Computed values

Formula & System & Functional & Remark & Zr 3d5/2 XPS shift due to initial-state effects, measured from the substrate's own peak [eV] \\
\hline
ZrO$_2$($\bar{1}$11) (monoclinic, hydroxylated, bridging OH at 4.5 nm⁻²) & surface Zr atom (bonded to 6 O, and to N of the adsorbate; 1.5 Å below the adsorbate-free surface's top heavy atom; one of 2 alike) beside intact adsorbed HfCp(NMe2)3, coverage 0.75 per nm² & r2SCAN ΔSCF on r2SCAN+rVV10 geometries & its lab check passed, but had no case like this; partly dissociated, with a bond stretched by over 18%; at best metastable, as a reacted form is lower; a bond of the surface opens; less sure for a transition metal in a compound & 0.01 \\